Simulation summary

* La3ZnAlS7 (P63): r²SCAN shifted to the HSE06 gap photon energy hν at the 1 per micron onset of direct absorption 3.61 eV, theoretical offset of the absorption onset above the band gap 0.29 eV, photon energy hν at the 10 per micron onset of direct absorption 4.05 eV, α at 589 nm (direct transitions only) 0.00 per μm, η_max of an ideal 0.5 μm thick solar cell (direct transitions only) 0.7 %
* KAgZnBr4 (No. 11): r²SCAN+rVV10 shifted to the HSE06 gap photon energy hν at the 1 per micron onset of direct absorption 4.35 eV, theoretical offset of the absorption onset above the band gap 0.35 eV, photon energy hν at the 10 per micron onset of direct absorption 5.20 eV, α at 589 nm (direct transitions only) 0.00 per μm, η_max of an ideal 0.5 μm thick solar cell (direct transitions only) 0.0 %
* CsMn2SbCl8 (No. 155): r²SCAN+U+rVV10 shifted to the HSE06 gap photon energy hν at the 1 per micron onset of direct absorption 3.83 eV, theoretical offset of the absorption onset above the band gap 0.10 eV, photon energy hν at the 10 per micron onset of direct absorption 3.83 eV, α at 589 nm (direct transitions only) 0.00 per μm, η_max of an ideal 0.5 μm thick solar cell (direct transitions only) 0.2 %
* Na2Co(H2P2O7)2·4H2O (No. 11): r²SCAN+U+rVV10 shifted to the HSE06 gap photon energy hν at the 1 per micron onset of direct absorption 6.39 eV, theoretical offset of the absorption onset above the band gap 1.24 eV, photon energy hν at the 10 per micron onset of direct absorption 8.29 eV, α at 589 nm (direct transitions only) 0.00 per μm, η_max of an ideal 0.5 μm thick solar cell (direct transitions only) 0.0 %
* Li2ScNpF8 (No. 5): r²SCAN shifted to the HSE06 gap photon energy hν at the 1 per micron onset of direct absorption 3.57 eV, theoretical offset of the absorption onset above the band gap 0.03 eV, photon energy hν at the 10 per micron onset of direct absorption 5.86 eV, α at 589 nm (direct transitions only) 0.00 per μm, η_max of an ideal 0.5 μm thick solar cell (direct transitions only) 0.8 %
* Cu[B(OH)4]Cl (P4/n): r²SCAN shifted to the HSE06 gap photon energy hν at the 1 per micron onset of direct absorption 4.07 eV, theoretical offset of the absorption onset above the band gap 0.04 eV, photon energy hν at the 10 per micron onset of direct absorption 4.77 eV, α at 589 nm (direct transitions only) 0.00 per μm, η_max of an ideal 0.5 μm thick solar cell (direct transitions only) 0.0 %
* olivine-type LiCdPO4: r²SCAN shifted to the HSE06 gap photon energy hν at the 1 per micron onset of direct absorption 6.20 eV, theoretical offset of the absorption onset above the band gap 0.98 eV, photon energy hν at the 10 per micron onset of direct absorption 6.99 eV, α at 589 nm (direct transitions only) 0.00 per μm, η_max of an ideal 0.5 μm thick solar cell (direct transitions only) 0.0 %
* CsRb3P2O7 (No. 12): r²SCAN shifted to the HSE06 gap photon energy hν at the 1 per micron onset of direct absorption 7.63 eV, theoretical offset of the absorption onset above the band gap 1.38 eV, photon energy hν at the 10 per micron onset of direct absorption 8.02 eV, α at 589 nm (direct transitions only) 0.00 per μm, η_max of an ideal 0.5 μm thick solar cell (direct transitions only) 0.0 %
* Rb2K3NpO6 (No. 12): r²SCAN shifted to the HSE06 gap photon energy hν at the 1 per micron onset of direct absorption 4.34 eV, theoretical offset of the absorption onset above the band gap 1.01 eV, photon energy hν at the 10 per micron onset of direct absorption 4.47 eV, α at 589 nm (direct transitions only) 0.00 per μm, η_max of an ideal 0.5 μm thick solar cell (direct transitions only) 0.3 %
* C22H16Cl2CuN8O8 (No. 2): r²SCAN+rVV10 shifted to the HSE06 gap photon energy hν at the 1 per micron onset of direct absorption 4.14 eV, theoretical offset of the absorption onset above the band gap 0.94 eV, photon energy hν at the 10 per micron onset of direct absorption 4.18 eV, α at 589 nm (direct transitions only) 0.00 per μm, η_max of an ideal 0.5 μm thick solar cell (direct transitions only) 0.1 %
* KSr2PuCl8 (No. 10): r²SCAN+rVV10 shifted to the HSE06 gap photon energy hν at the 1 per micron onset of direct absorption 5.96 eV, theoretical offset of the absorption onset above the band gap 2.29 eV, photon energy hν at the 10 per micron onset of direct absorption 6.23 eV, α at 589 nm (direct transitions only) 0.00 per μm, η_max of an ideal 0.5 μm thick solar cell (direct transitions only) 0.0 %
* Na2TlTaO4 (No. 121): r²SCAN shifted to the HSE06 gap photon energy hν at the 1 per micron onset of direct absorption 4.71 eV, theoretical offset of the absorption onset above the band gap 0.07 eV, photon energy hν at the 10 per micron onset of direct absorption 4.80 eV, α at 589 nm (direct transitions only) 0.00 per μm, η_max of an ideal 0.5 μm thick solar cell (direct transitions only) 0.0 %
* Ni5V2O8(OH)4 (No. 12): r²SCAN+U shifted to the HSE06 gap photon energy hν at the 1 per micron onset of direct absorption 3.92 eV, theoretical offset of the absorption onset above the band gap 0.20 eV, photon energy hν at the 10 per micron onset of direct absorption 4.32 eV, α at 589 nm (direct transitions only) 0.00 per μm, η_max of an ideal 0.5 μm thick solar cell (direct transitions only) 0.1 %
* P2O3 (No. 4): r²SCAN+rVV10 shifted to the HSE06 gap photon energy hν at the 1 per micron onset of direct absorption 4.25 eV, theoretical offset of the absorption onset above the band gap 0.09 eV, photon energy hν at the 10 per micron onset of direct absorption 4.57 eV, α at 589 nm (direct transitions only) 0.00 per μm, η_max of an ideal 0.5 μm thick solar cell (direct transitions only) 0.0 %
* VF5 (P21): r²SCAN+rVV10 shifted to the HSE06 gap photon energy hν at the 1 per micron onset of direct absorption 4.98 eV, theoretical offset of the absorption onset above the band gap 0.06 eV, photon energy hν at the 10 per micron onset of direct absorption 5.17 eV, α at 589 nm (direct transitions only) 0.00 per μm, η_max of an ideal 0.5 μm thick solar cell (direct transitions only) 0.0 %
* LiAmCl4 (No. 88): r²SCAN shifted to the HSE06 gap photon energy hν at the 1 per micron onset of direct absorption 3.02 eV, theoretical offset of the absorption onset above the band gap 0.08 eV, photon energy hν at the 10 per micron onset of direct absorption 4.19 eV, α at 589 nm (direct transitions only) 0.00 per μm, η_max of an ideal 0.5 μm thick solar cell (direct transitions only) 3.1 %
* CsBe2(BO3)F2 (No. 155): r²SCAN shifted to the HSE06 gap photon energy hν at the 1 per micron onset of direct absorption 8.55 eV, theoretical offset of the absorption onset above the band gap 0.73 eV, photon energy hν at the 10 per micron onset of direct absorption 9.19 eV, α at 589 nm (direct transitions only) 0.00 per μm, η_max of an ideal 0.5 μm thick solar cell (direct transitions only) 0.0 %
* LiOH·H2O (No. 12): r²SCAN+rVV10 shifted to the HSE06 gap photon energy hν at the 1 per micron onset of direct absorption 7.01 eV, theoretical offset of the absorption onset above the band gap 0.20 eV, photon energy hν at the 10 per micron onset of direct absorption 7.91 eV, α at 589 nm (direct transitions only) 0.00 per μm, η_max of an ideal 0.5 μm thick solar cell (direct transitions only) 0.0 %
* MnC4H4O4·4H2O (No. 2): r²SCAN+U+rVV10 shifted to the HSE06 gap photon energy hν at the 1 per micron onset of direct absorption 5.69 eV, theoretical offset of the absorption onset above the band gap 0.35 eV, photon energy hν at the 10 per micron onset of direct absorption 5.98 eV, α at 589 nm (direct transitions only) 0.00 per μm, η_max of an ideal 0.5 μm thick solar cell (direct transitions only) 0.0 %
* Na2PdO2 (No. 71): r²SCAN shifted to the HSE06 gap photon energy hν at the 1 per micron onset of direct absorption 3.81 eV, theoretical offset of the absorption onset above the band gap 0.70 eV, photon energy hν at the 10 per micron onset of direct absorption 3.87 eV, α at 589 nm (direct transitions only) 0.00 per μm, η_max of an ideal 0.5 μm thick solar cell (direct transitions only) 0.2 %
* Pd2SnO6 (No. 12): r²SCAN+rVV10 shifted to the HSE06 gap photon energy hν at the 1 per micron onset of direct absorption 3.23 eV, theoretical offset of the absorption onset above the band gap 0.37 eV, photon energy hν at the 10 per micron onset of direct absorption 3.53 eV, α at 589 nm (direct transitions only) 0.00 per μm, η_max of an ideal 0.5 μm thick solar cell (direct transitions only) 2.2 %
* Li2MnF5 (C2/c): r²SCAN+U shifted to the HSE06 gap photon energy hν at the 1 per micron onset of direct absorption 4.23 eV, theoretical offset of the absorption onset above the band gap 0.01 eV, photon energy hν at the 10 per micron onset of direct absorption 6.88 eV, α at 589 nm (direct transitions only) 0.00 per μm, η_max of an ideal 0.5 μm thick solar cell (direct transitions only) 0.0 %
* CsTlZnBr4 (No. 11): r²SCAN shifted to the HSE06 gap+SOC photon energy hν at the 1 per micron onset of direct absorption 4.22 eV, theoretical offset of the absorption onset above the band gap 0.16 eV, photon energy hν at the 10 per micron onset of direct absorption 4.55 eV, α at 589 nm (direct transitions only) 0.00 per μm, η_max of an ideal 0.5 μm thick solar cell (direct transitions only) 0.0 %
* Tl2Sr(SeO4)2 (No. 166): r²SCAN shifted to the HSE06 gap photon energy hν at the 1 per micron onset of direct absorption 5.45 eV, theoretical offset of the absorption onset above the band gap 0.34 eV, photon energy hν at the 10 per micron onset of direct absorption 5.66 eV, α at 589 nm (direct transitions only) 0.00 per μm, η_max of an ideal 0.5 μm thick solar cell (direct transitions only) 0.0 %
* C18H17FO2S (No. 2): r²SCAN+rVV10 shifted to the HSE06 gap photon energy hν at the 1 per micron onset of direct absorption 4.35 eV, theoretical offset of the absorption onset above the band gap 0.04 eV, photon energy hν at the 10 per micron onset of direct absorption 4.58 eV, α at 589 nm (direct transitions only) 0.00 per μm, η_max of an ideal 0.5 μm thick solar cell (direct transitions only) 0.0 %
* Rb3CuS2 (No. 167): r²SCAN+rVV10 shifted to the HSE06 gap photon energy hν at the 1 per micron onset of direct absorption 3.90 eV, theoretical offset of the absorption onset above the band gap 0.78 eV, photon energy hν at the 10 per micron onset of direct absorption 4.31 eV, α at 589 nm (direct transitions only) 0.00 per μm, η_max of an ideal 0.5 μm thick solar cell (direct transitions only) 0.5 %
* CaYb(CN2)Cl2 (No. 8): r²SCAN shifted to the HSE06 gap photon energy hν at the 1 per micron onset of direct absorption 3.26 eV, theoretical offset of the absorption onset above the band gap 0.05 eV, photon energy hν at the 10 per micron onset of direct absorption 3.36 eV, α at 589 nm (direct transitions only) 0.00 per μm, η_max of an ideal 0.5 μm thick solar cell (direct transitions only) 2.5 %
* tetragonal zircon BiVO4: r²SCAN shifted to the HSE06 gap photon energy hν at the 1 per micron onset of direct absorption 3.75 eV, theoretical offset of the absorption onset above the band gap 0.00 eV, photon energy hν at the 10 per micron onset of direct absorption 3.84 eV, α at 589 nm (direct transitions only) 0.00 per μm, η_max of an ideal 0.5 μm thick solar cell (direct transitions only) 0.4 %
* RbLiSiF6 (No. 149): r²SCAN shifted to the HSE06 gap photon energy hν at the 1 per micron onset of direct absorption 9.87 eV, theoretical offset of the absorption onset above the band gap 0.55 eV, photon energy hν at the 10 per micron onset of direct absorption 10.56 eV, α at 589 nm (direct transitions only) 0.00 per μm, η_max of an ideal 0.5 μm thick solar cell (direct transitions only) 0.0 %
* SiPBr (No. 31): r²SCAN+rVV10 shifted to the HSE06 gap photon energy hν at the 1 per micron onset of direct absorption 3.31 eV, theoretical offset of the absorption onset above the band gap 0.44 eV, photon energy hν at the 10 per micron onset of direct absorption 3.82 eV, α at 589 nm (direct transitions only) 0.00 per μm, η_max of an ideal 0.5 μm thick solar cell (direct transitions only) 2.3 %
* LaLuO3 (R-3): r²SCAN shifted to the HSE06 gap photon energy hν at the 1 per micron onset of direct absorption 5.82 eV, theoretical offset of the absorption onset above the band gap 0.45 eV, photon energy hν at the 10 per micron onset of direct absorption 6.11 eV, α at 589 nm (direct transitions only) 0.00 per μm, η_max of an ideal 0.5 μm thick solar cell (direct transitions only) 0.0 %
* Pb5(PO4)3Br (No. 176): r²SCAN shifted to the HSE06 gap+SOC photon energy hν at the 1 per micron onset of direct absorption 4.39 eV, theoretical offset of the absorption onset above the band gap 0.38 eV, photon energy hν at the 10 per micron onset of direct absorption 4.73 eV, α at 589 nm (direct transitions only) 0.00 per μm, η_max of an ideal 0.5 μm thick solar cell (direct transitions only) 0.0 %